First-principles data

At the r2SCAN+rVV10//rev-vdW-DF2 level, the reaction [CH3][N]1[Si]2[N]([CH3])[C]12[CH3]* → cyclo[C(CH3)N(CH3)SiN(CH3)]* on Ru(10-11) (remark: the same calculation in rev-vdW-DF2 missed its lab check; a bond is so stretched that an adsorbate may be little more than its pieces; further bonds break past the saddle) shows a forward barrier Ea,fwd, referenced to the adsorbed reactant of 0.18 eV.
At the r2SCAN+rVV10//rev-vdW-DF2 level, the elementary step CH4* + * → CH3* + H* on Rh(100) (remark: the same calculation in rev-vdW-DF2 missed its lab check) shows a forward barrier Ea,fwd, referenced to the adsorbed reactant of 0.42 eV and an apparent activation energy relative to the gas-phase reactant of 0.20 eV.
According to r2SCAN+rVV10//rev-vdW-DF2, the reaction MoH2Cp2* → MoH2(cyclo[CCHCHCHCH])(Cp)* + H* on Mo(321) precovered with 10.8 NH per nm² (supercell area of 1.67 nm²) (remark: the same calculation in rev-vdW-DF2 missed its lab check on clean surfaces' barriers; a pose with a barely broken bond is lower; an adsorbed state may be short-lived) has a forward barrier Ea,fwd, referenced to the adsorbed reactant of 0.67 eV.
According to rev-vdW-DF2, the elementary step H2* → 2H* on Ir(111) in the presence of 7.8 CO* per nm² (supercell area of 1.03 nm²) (remark: this method missed its lab check on clean surfaces' barriers; DFT didn't follow the whole path) has a forward barrier Ea,fwd, referenced to the adsorbed reactant of 0.17 eV, a reverse barrier referenced to the products adsorbed separately of 0.89 eV and an apparent activation energy relative to the gas-phase reactant of 0.12 eV.